DFT results

LDA run on Nb2WMoSe8 [Pmm2] (remark: doubtful: it includes the strain energy of another functional's geometry) finished: energy of formation = -0.76 eV per atom
BLYP run on CoPt2NiAl4 [Amm2] (remark: doubtful: it includes the strain energy of another functional's geometry) finished: energy of formation = -0.76 eV per atom
PBEsol run on ordered AlAs0.25Sb0.75 [P-43m] finished: energy of formation = -0.18 eV per atom
PBEsol run on BaPbFeBiO6 [F-43m], spins ferromagnetic finished: energy of formation = -1.49 eV per atom
PBE run on rock-salt ScN [Fm-3m] finished: energy of formation = -2.00 eV per atom [measured: formation enthalpy -313.8 kJ/mol (cubic, 298 K)]
PBEsol run on Ta2LuYO8 [P2] finished: energy of formation = -3.35 eV per atom
PET-OMat-S (machine-learned potential) run on CaGe2 [P-3m1] finished: energy of formation = -0.48 eV per atom
rev-vdW-DF2 run on MoCoS2Se2 [Cm] finished: energy of formation = -0.48 eV per atom
PET-OMAD-S (machine-learned potential) run on Cd3Pd3As2 [Pm] (remark: doubtful: it relaxed to a cell whose proportions differ from the given one's by over 8%) finished: energy of formation = -0.23 eV per atom
PBEsol run on Sr2AlTaO6 [R-3] finished: energy of formation = -3.20 eV per atom
PET-OMAD-S (machine-learned potential) run on Zn2AsH [P4/mmm] finished: energy of formation = 0.12 eV per atom
LDA run on CoNi4Si10 [I4/mmm] (remark: doubtful: it includes the strain energy of another functional's geometry) finished: energy of formation = -0.49 eV per atom
MACE-MPA-0 (machine-learned potential) run on Ti2CaSrO6 [P4/mmm] finished: energy of formation = -3.26 eV per atom
LDA run on Ga2InAlSb4 [P3m1] finished: energy of formation = -0.10 eV per atom
TPSS run on Sn2Cu3Au3 [Pm] (remark: doubtful: it includes the strain energy of another functional's geometry) finished: energy of formation = -0.03 eV per atom
PBEsol run on SnCuAg2 [Pm] finished: energy of formation = 0.02 eV per atom